Calculated properties

1. orthorhombic La2O3 (Pbcn): DFT (LDA) (remark: doubtful: it includes the strain energy of another functional's geometry) energy per atom referenced to the Ia-3 structure 52.92 meV per atom
2. corundum-type In2O3 (R-3c): DFT-PBEsol (remark: doubtful: it includes the strain energy of another functional's geometry) energy per atom referenced to the Ia-3 structure 25.01 meV per atom
3. corundum-type Mn2O3 (R-3c): DFT-PBE (remark: not the ground state; doubtful: it includes the strain energy of another functional's geometry) energy per atom referenced to the Ia-3 structure 82.06 meV per atom
4. rhombohedral Y2O3 (R-3c): SevenNet-0 (machine-learned potential) energy per atom referenced to the Ia-3 structure 49.72 meV per atom